bare tetragonal SrTiO3(001), SrO-ended, ordered monolayer of the carboxylic acid C5H10O2 (R-COOH → RCOO* + H*, R = butyl, H* on a surface anion), 4.95 molecules per nm², 3 per cell; r2SCAN+rVV10 on rev-vdW-DF2 geometries (remark: this kind of calculation missed its lab check; such changes were mostly too negative); Φ_coated − Φ_uncoated (step in E_vac at zero band bending): 1.92 eV
O diffusion along the Σ5 (001) twist grain boundary in fcc Cu; RPBE (remark: the same calculation in r2SCAN missed its lab check); energy of the segregated solute minus that at its most stable site in bulk Cu: -0.72 eV
hydroxylated m-HfO2(001) with 7.6 bridging OH/nm², band of the bend of OH bonded to two Hf and Mo (the lower in wavenumber of 2 such; one mode per cell) at the reacting site after the step O-H* + MoO2Cl2 → O-MoO2Cl* + HCl, 1.1 nm² cell; PBEsol (remark: not checked against measurements; the product may have lower forms; less sure, as it couples to atoms that were held; rough, from few k-points); infrared intensity per cell, sum of the two in-plane polarizations: 360 km/mol
a-InGaZnO (In:Ga:Zn = 10:1:1), O atom (bonded to 3 In at 2.07 to 2.17 Å), defect-free, quenched sample 7; LAK on r2SCAN geometries (remark: such values missed their lab check; a learned potential made the glass); oxygen-17 quadrupolar coupling C_Q: 5.01 MHz
Ge (space group No. 227), C_Ge at the 90° Shockley partial, Burgers vector 1/6⟨112⟩, line along ⟨110⟩, glide plane (111), core structure: glide set, with the single-period reconstruction, one defect per 16.1 Å of line; r²SCAN (remark: this method missed its lab check in Si); Eb to the dislocation (Eb > 0 attractive), EF − E_VBM = 0.02 eV: 0.82 eV; Eb to the dislocation (Eb > 0 attractive), EF − E_VBM = 0.25 eV: 0.82 eV
gaseous Ga(NHtBu)2, name: bis(tert-butylamido)gallium; ωB97M-V//ωB97X-D3(BJ) (remark: not checked against measurements); adiabatic IP: 5.78 eV
amorphous Ga-Zn oxide (Ga:Zn = 1:1), O atom (bonded to 3 Ga; 3.40 Å from the defect) at an O vacancy (charge +2; the missing O was bonded to 3 Ga; nearest metals Ga at 1.8 Å, Ga at 2.2 Å, Ga at 2.5 Å, Zn at 2.9 Å and Zn at 3.8 Å); LAK on r2SCAN geometries (remark: such values missed their lab check; a learned potential made the glass; includes a lasting rearrangement of the glass); oxygen-17 quadrupolar coupling C_Q: 5.11 MHz
GaP (F-43m) with Cd on 6.25% of the Ga sites (1.5×10²¹ cm⁻³), periodic array of neutral dopants, at the undoped r2SCAN lattice, no spin-orbit coupling; HSE06 on r2SCAN geometries (remark: this method missed its lab check); theoretical band gap change of the undoped host at the same hole concentration in a jellium background: 0.012 eV; optical mass of the pristine host at the same hole density with compensating jellium: 0.475 m_e; unscreened plasma energy of the undoped host at the same hole concentration with a jellium background: 2.12 eV
thermal ALD cycle Ni(PF3)4 → purge → Al(C2H5)3 → purge for Ni2Al3 on the Al-terminated (10-11) surface of Ni2Al3, doses: 10 Pa for 2 s then 100 Pa for 10 s, with 5 s purges; a mean-field microkinetic model on rev-vdW-DF2 (worse than guessing on published processes) (remark: this model missed its lab check; no growth of Ni2Al3; that may be false, as this functional puts deposition too far uphill; not yet steady); net Al growth per cycle at 100 °C: 0.034 atoms/nm²; net Ni growth per cycle at 100 °C: 0.00 atoms/nm²
amorphous In-Ga-Zn oxide (In:Ga:Zn = 1:4:1), Ga atom (bonded to 4 O; 3.80 Å from the defect) at an O vacancy (charge 0; the missing O was bonded to 3 Ga; nearest metals Ga at 1.5 Å, Ga at 1.6 Å, Ga at 2.6 Å, Ga at 3.5 Å and Zn at 3.5 Å); r²SCAN (remark: not checked against measurements; a learned potential made the glass; with the core hole its sign may differ); initial-state Ga 1s core-level shift (CLS) from the mean Ga binding energy in the defect-free film: 0.08 eV; change in the atom's initial-state Ga 1s binding energy on introducing the defect: 0.01 eV
low-density amorphous InGaZnO4 (5.24 g/cm³), O atom (bonded to 3 In and 1 Zn; 3.53 Å from the defect) at interstitial H (charge +1; as a hydroxyl; nearest metals Zn at 2.4 Å, Zn at 2.4 Å, Zn at 2.7 Å, In at 2.8 Å and Ga at 2.9 Å); LAK on r2SCAN geometries (remark: such values missed their lab check; a learned potential made the glass; includes a lasting rearrangement of the glass); oxygen-17 quadrupolar coupling C_Q: -2.88 MHz
wurtzite GaN with P on 2.08% of the anion sites, stress-free, Ga48PN47 cell, lowest unconstrained path found for polarization reversal in 48 formula units; r²SCAN (remark: not checked against measurements); energy barrier for polarization reversal: 110.2 meV per formula unit
Zn_3 on clean GaAs(110), unreacted with the surface; rev-vdW-DF2 (remark: the same calculation in r2SCAN+rVV10 missed its lab check; may include a change of the surface itself); energy of the heaped or upright form relative to the flat-lying form: 0.33 eV
normal Si-O bond in the near-interface region of SiO2 on the polar faces of 4H-SiC (interface model 3), 0.2 Å into the amorphous SiO2 from interface 1, the Si face, (0001), of 4H-SiC against SiO2, total charge 0, reaction: Si-O + H2O → Si-OH + H-O; RPBE (remark: one path at one site in one model; not checked against measurements); energy of the reaction-path starting point relative to the neutral site and H2O at infinite separation: 0.43 eV; energy of the reaction-path end point relative to the neutral site and H2O at infinite separation: 0.10 eV
Al7BN8 (space group No. 8), lead-for-aluminum substitution (Pb_{Al}), an ordered alloy, on the 4b site with 4 N neighbours at a mean 1.90 Å, in the growth that favours it most, with chemical potentials relative to the elements of 0 eV for Pb and -2.23 eV for Al; r2SCAN with HSE06 band edges (remark: the host itself is unstable; the chemical potentials are unsure; not checked against measurements); defect formation energy of the +1 charge state for EF at the valence band edge: 1.55 eV; defect formation energy of the 0 charge state for EF at the valence band edge: 4.74 eV; defect formation energy of the -1 charge state for EF at the valence band edge: 8.23 eV; defect formation energy of the -2 charge state for EF at the valence band edge: 13.37 eV; defect formation energy of the -3 charge state for EF at the valence band edge: 18.50 eV; E_form (EF at midgap): 4.09 eV
reaction [TeF3(OH)] + HF ⇌ [TeF4(H2O)] in aqueous solution; LC-ωPBE-D3(BJ)/SMD//B3LYP-D4 with no outer waters (remark: not checked against measurements, and ωB97M-V/SMD's mean absolute error on binding constants is 9.3 log units); log K at 25 °C: 0.5